DFT results

Q: What does ωB97X-D3(BJ) give for the transition state of the gas-phase oxidative addition CoCp(CO) + HBr → CoHCpBr(CO) (triplet path)?
A: The breaking bromine–hydrogen bond distance is 1.92 Å, the MBO(Br–H) for the breaking bond is 0.24, the interatomic distance R(Co-Br) of the incipient bond is 2.40 Å, the Mayer bond order between the bond-forming Co and Br atoms is 0.79, the interatomic distance R(Co-H) of the incipient bond is 1.50 Å and the Mayer bond order between the bond-forming Co and H atoms is 0.60.